Task: estimate the HSE06 result for the (Zn_{Al}–H_{i}) defect complex in α-aluminium oxide (total magnetization (μB): 0 for q = 0, 1 for q = -1, metastable minimum for q = 0) (remark: one charge is never the lowest (negative U)).
Answer: transition level above valence band (0/-1) 6.37 eV and transition level below conduction band (0/-1) 1.74 eV

Task: estimate the G0W0@ωB97X-D3(BJ)//ωB97X-D3(BJ) result for gaseous GaMe2(tBu) (name: (tert-butyl)dimethylgallium) (remark: not checked against measurements).
Answer: binding energy of occupied level 14 (counted from the highest, with levels of like energy grouped) 25.3 eV

Task: estimate the r²SCAN result for the (Mg_{Ga}–O_{P}) defect complex in GaP (gallium(III) phosphide) (charge -2, Cs symmetry, local vibrational mode: the 2nd highest of 4, shared by the defect's O and Mg).
Answer: share of the mode's kinetic energy (on the defect's O) 0.72, share of the mode's kinetic energy (on the defect's Mg) 0.23 and angle of the motion from a ⟨100⟩ direction (for the defect's O) 25 degrees

Task: estimate the PBEsol result for a random distribution of Ni on the Si sublattice of orthorhombic Ni2Si (dinickel silicide) (Pnma, No. 62) (19% of Si sites or 6.2 defects per 100 total sites, initial magnetic moments parallel).
Answer: density of states at the Fermi level 0.61 states/(eV atom)

Q: What does HISS give for an O vacancy near the interface of ZrO2/SiO2 on Si(001) (2.7 Å into the amorphous SiO2 from interface 3, the second interface of SiO2 with ZrO2, at a site bonded to 1 Si + 1 Zr) (remark: one site in one model; includes a wider rearrangement of the stack; the same calculation in HSE06 missed its lab check)?
A: The effective correlation energy U (charge +1) is 0.27 eV.

Q: What does r²SCAN ΔSCF give for an O atom (of a hydroxyl; neighbours Zn at 1.92 Å (which has 4 O), Zn at 2.03 Å (5 O), Zn at 2.15 Å (4 O); H at 0.973 Å; 0.97 Å from the defect) at interstitial H (charge +1; as a hydroxyl; nearest metals Zn at 2.4 Å, Zn at 2.5 Å, Zn at 2.7 Å, Zn at 2.8 Å and Ga at 3.1 Å) in a-In–Ga–Zn–O with cation ratio In:Ga:Zn = 3:1:2 (remark: a learned potential made the glass; without the cell's charged background, about 0.2 eV higher per unit of positive charge)?
A: The core-level O 1s binding-energy shift (relative to its element's mean in the defect-free film) is 1.84 eV.

Task: estimate the HSE06 result for the (Al_{Si}–Zr_{Si}) defect complex in alpha-quartz silicon dioxide (P3221, No. 154) (lowest-energy structure taken separately for each charge) (remark: the pair may not be bound; the supercell may bias an open shell's anisotropy; not checked against measurements).
Answer: transition level above the valence band top at a hydrostatic volume change of -1.5% (0/-1) 1.588 eV, transition level above the valence band top at a hydrostatic volume change of +1.5% (0/-1) 1.553 eV, transition level above the valence band top at -2% biaxial strain in the (001) plane (0/-1) 1.603 eV, transition level above the valence band top at +2% biaxial strain in the (001) plane (0/-1) 1.541 eV, transition level above the valence band top at -1% strain under uniaxial stress along [100] in the most favourable orientation (0/-1) 1.574 eV and transition level above the valence band top at +1% strain under uniaxial stress along [100] in the most favourable orientation (0/-1) 1.556 eV

Q: What does PBEsol give for the band of the Al-O stretch of OH bonded to Al (mixed with the motion of the slab's own bonds; one mode per cell) at the reacting site after the step O-H* + Hf(NMe2)4 → O-Hf(NMe2)3* + HNMe2 on AlN(10-10) fully covered with Al–OH and N–H groups (one adsorbate per top-layer Al or N) (cell area 0.9 nm²) (remark: not checked against measurements; the product may have lower forms)?
A: The infrared intensity (per cell, field normal to the surface) is 5.4 km/mol.

Task: estimate the r²SCAN molecular dynamics result for one impact of a neutral 25 eV Kr atom on F-terminated Si(100)-(2×1) (one F per dimer atom) (normal-incidence trajectory, lateral offset 1.31 Å from Si (2.5 Å below top) and 0.63 Å from Si (3.9 Å below top), T = 0 K, depths from the top host atom (positive into the slab)) (remark: one trajectory, not a mean).
Answer: distance from the projectile to its nearest atom (at 54.2 fs) 2.76 Å, distance from the projectile to its nearest atom (at 63.8 fs) 2.44 Å, distance from the projectile to its nearest atom (at 76.8 fs) 2.03 Å, distance from the projectile to its nearest atom (at 105.2 fs) 2.12 Å, distance from the projectile to its nearest atom (at 258.2 fs) 2.73 Å and distance from the projectile to its nearest atom (at 468.2 fs) 2.34 Å

Task: estimate the r²SCAN result for the point defect Os_{Sn} in tetragonal rutile stannic oxide (net magnetization 1 μB (q = +3), 0 μB (q = +2)) (remark: one charge would lose its carrier to a band; such values missed their lab check).
Answer: relaxation energy (charge +3, from the geometry of charge +2) 0.58 eV, Huang Rhys factor (charge +3, from the geometry of charge +2) 14, effective phonon energy (charge +3, along the +3/+2 configuration coordinate) 29 meV, relaxation energy (charge +2, from the geometry of charge +3) 0.65 eV, Huang Rhys factor (charge +2, from the geometry of charge +3) 15 and effective phonon energy (charge +2, along the +3/+2 configuration coordinate) 31 meV

Q: What does LAK on r²SCAN geometries give for an O atom (bonded to 2 In and 1 Zn at 1.98 to 2.08 Å) in amorphous InZnO_x (In/Zn = 1/2) (defect-free, melt-quenched sample 6) (remark: such values missed their lab check; a learned potential made the glass)?
A: The quadrupole coupling C_Q of ¹⁷O is -3.78 MHz.

Q: What does r²SCAN give for an O atom (bonded to 1 In and 2 Ga; 3.91 Å from the defect) at interstitial H (charge -1; as a hydroxyl; nearest metals Ga at 2.2 Å, Ga at 2.3 Å, In at 2.7 Å, Ga at 3.3 Å and Ga at 3.6 Å) in amorphous InGaO_x (In/Ga = 1/5) (remark: such values missed their lab check; a learned potential made the glass; the structure isn't a minimum in HSE06; it may ionize in a larger cell; metals trap two of the electrons, and in HSE06 such forms are almost never as stable as charge +1)?
A: The quadrupole coupling C_Q of ¹⁷O is 5.20 MHz and the field-gradient asymmetry η is 0.68.

Q: What does PBEsol give for H at the Ag Σ11 (113) symmetric tilt GB with [1-10] tilt axis (fcc) (A = 0.70 nm² per solute) (remark: the same calculation in r2SCAN missed its lab check)?
A: The segregation energy from an interstitial site in bulk Ag (negative if bound) (most stable site) is -0.09 eV.

Task: estimate the r²SCAN + Landauer transport result for substitutional Co (Si site) at the (011) twin boundary of NiSi in the MnP structure (solute coverage of 1.51 nm⁻²) (remark: this method missed its lab check on pure metals' clean boundaries; the solute hardly binds there; the solute's site lies off the boundary plane; what a magnetic solute adds depends strongly on the functional; may not be converged).
Answer: specific resistance of one spin channel alone (spin up) 4.89 fΩ m² and specific resistance of one spin channel alone (spin down) 4.97 fΩ m²

Task: estimate the r²SCAN+rVV10//rev-vdW-DF2 result for the reaction Cu(C2H5)* → Cu* + C2H5* on Al/Cu-terminated η2-CuAl(001) (axes b < c < a) (remark: this method puts whole depositions too far uphill).
Answer: reaction energy (each species adsorbed separately) 0.29 eV

Q: What does PBEsol give for the band of the scissor of NH2 bonded to Hf (2 modes per cell) at the reacting site after the step N-Hf(NH2)(NEtMe)2* + NH3 → N-Hf(NH2)2(NEtMe)* + HNEtMe (earlier: Hf(NEtMe)4 binds at N-H and loses NEtMe as HNEtMe, then NH3 replaces the grafted group's NEtMe with NH2, releasing HNEtMe) on β-Si3N4(0001) with surface densities of 6.0 nm⁻² for NH2 and 6.0 nm⁻² for NH (cell area 1.5 nm²) (remark: not checked against measurements; the product may have lower forms)?
A: The infrared intensity (per cell, field normal to the surface) is 26 km/mol.